DFT results

Task: estimate the ωB97M-V/SMD//B3LYP-D4 result for the second intermediate in the aqueous cleavage of the Si-Si bond of SiH2(OH)-SiF3 (a cluster model of silicon) by F⁻ (3 further explicit waters, etchant at 1 mol/L, associative path; at this point: with the bond broken and a new group on the center).
Answer: IAO partial charge of the central Si 1.44 e, IAO charge q(Si) of the leaving atom 0.96 e and Wiberg index of the Si–F bond just formed 0.59